crystal	system	theory	remark	Sc 2p binding energy shift with respect to the corresponding site in the pristine bulk [eV]	Sc 2p core-level binding energy shift relative to the average over Sc sites in the perfect crystal [eV]
cubic scandium(III) oxide	V(O)–V(O) pair, charge 0, atom: Sc with 4 O at 2.12 Å, 2.1 Å from the defect	HSE06 ΔSCF on r²SCAN geometries	such values missed their lab check, which had only other elements	-1.98	-2.01